Simulation summary

We ran GGA-PBEsol on LiCaP (No. 189) (remark: doubtful) and found that its total (electronic + ionic) dielectric constant is 16.
We ran GGA-PBE on InHF₂ (No. 123) (ε_biax = +1.5% in the (001) plane) and found that its total (electronic + ionic) dielectric constant is 12.
When PbSb2O6 (P-31m) (+2.4% biaxial strain in the (10-10) plane, other dimensions held) is calculated with GGA-PBEsol, the total (electronic + ionic) dielectric constant is 24.
When insoluble anhydrite (anhydrous calcium sulfate) (ε_biax = +1% in the (100) plane) is calculated with GGA-PBEsol, the total (electronic + ionic) dielectric constant is 7. In experiments on unstrained CaSO4 (anhydrite, Cmcm), the static permittivity is 6.5.